DFT results

phenacite-type Ge3N4, +2.4% biaxial strain in the (0001) plane
functional: PW91
mean electron mass: 0.21 m_e